{"compound": "bare GaP(110) slab", "system": "etch step *GaBr2 + Br2(g) → *GaBr2-Br + Br (on 1 P), where Br is shared with Ga (Br2 splitting its Br-Br bond; once the site has reacted with 2 Br2), 1.25 nm² surface cell", "method": "HSE06-D3(BJ)//r2SCAN+rVV10", "remark": "its k-points omit Γ, so the gap may be too wide", "theoretical HOMO–LUMO gap of the thin slab before the step, including surface states [eV]": 2.22, "vacuum-aligned HOMO level of the starting slab [eV]": -6.51, "slab LUMO energy vs. vacuum before the reaction step [eV]": -4.28, "theoretical HOMO–LUMO gap of the thin slab with the reaction products adsorbed, including surface states [eV]": 2.32}
{"compound": "2nd intermediate of water cleaving the Si–N bond of SiF3–NHSiH3 (cluster model, silicon nitride) in aqueous solution", "system": "1 further explicit water, in pure water, associative path; at this point: adduct", "method": "B3LYP-D4/C-PCM", "length of the Si–N bond to the leaving group [Å]": 1.974, "Si–O distance to the incoming group [Å]": 1.635, "∠(new ligand–central atom–leaving group) [°]": 87}
{"compound": "decomposition of adsorbed CH3OH to adsorbed CH3 and adsorbed OH on Mo(321) with 6.3 preadsorbed Br atoms per nm²", "system": "surface cell area 1.11 nm²", "method": "harmonic transition-state theory on optB88-vdW//rev-vdW-DF2", "remark": "the same calculation in rev-vdW-DF2 missed its lab check on clean surfaces' barriers; a structure isn't fully relaxed; the layer rearranges into a higher form than its reference, and a lower one may exist; a lower path, on which other bonds change too, may exist; any barrier to entering the layer is left out", "log₁₀ of the reaction probability per gas-surface collision at 300 °C, without blocking by the layer": -2.9}
{"compound": "galena (PbS)", "system": "Na_i defect", "method": "DD-RSH-CAM", "remark": "a lower state may be missing; this method missed its lab check", "most positive stable charge [e]": 1, "lowest stable defect charge state [e]": 0.00}